Within DFT-PBEsol, monoclinic BaSr₃CaO₅ (space group No. 8) (remark: doubtful: the cell and its end members may not have kept one structure) is found to have a formation energy referenced to the I4/m phases of Sr₄CaO₅ and Ba₄CaO₅ of 17.25 meV/atom.